Simulation summary

crystal; symmetry; system; method; remark; result
Ta2VMo5; I4/mmm, no. 139; -; DFT-PBEsol; -; heat of formation -0.1 eV atom⁻¹
InGa3NAs3; P3m1, no. 156; -; DFT-HSE06; -; calculated bandgap 0.0 eV
Li5HCl4; I4/mmm, no. 139; -; DFT-PBEsol; -; bulk modulus B 34 GPa
Ta5C3P2; R-3m; -3% uniaxial strain along [0001]; DFT-r2SCAN; -; cell volume per atom 13 Å³ per atom
PbZnS2; R-3m, no. 166; at a pressure of 1.5 GPa; DFT-r2SCAN; -; "cell length a 3.833 Å; lattice constant c 19.43 Å; D_calc 6.786 g/cm3; nearest-neighbor distance averaged over all atoms 2.666 Å"
thiourea; P2_12_12, no. 18; -; HSE06+D3(BJ); doubtful; harmonic average of the effective mass of holes over crystal directions 1.799 m_0
Hf2SnSSe5; P3m1, no. 156; (0001) biaxial strain, ε = -1%; r2SCAN+rVV10; -; effective mass of electrons 0.42 m_0
Sc4SbS2; Cmcm, no. 63; (001) biaxial strain, ε = -1.5%; DFT-HSE06; -; "density of states N(E) averaged over approximately E_F ± 0.4 eV 0.392 states/eV per atom; E(ε) − E(0) 4.278 meV atom⁻¹; mean in-plane normal stress in the tension-positive convention -2.342 GPa"
InAlB2N4; I-42m; -; DFT-PBEsol; -; "Voigt–Reuss–Hill shear modulus 142.0 GPa; modulus of elasticity (Hill average) 356.1 GPa; elastic constant C11 354.6 GPa; elastic constant C12 177.2 GPa; elastic constant C13 166.0 GPa"
TiBr2Cl; Amm2, no. 38; (100) biaxial strain, ε = -0.5%; HSE06+D3; -; calculated bandgap 1.7 eV
Sr4Sn3O10; I4/mmm, no. 139; (100) biaxial strain, ε = +2.4%; DFT-r2SCAN; -; calculated E_g^dir 2.670 eV
Cu8Ga; I4/mmm, no. 139; +2% strain along the [001] axis, no transverse cell relaxation; DFT-r2SCAN; -; calculated bandgap 0.0 eV
ordered Sn0.2Si0.8C; P3m1, no. 156; -; HSE12; -; calculated bandgap 1.8 eV
CrAu7; P4/mmm; -; DFT-PBEsol; -; cell volume per atom 17 Å³ per atom
V2WRe2; R-3m, no. 166; -; r2SCAN+rVV10; -; calculated bandgap 0.0 eV
MgHfTiO5; Cmc21; +2.4% biaxial strain in the (001) plane; DD-RSH-CAM; -; calculated bandgap 6.4 eV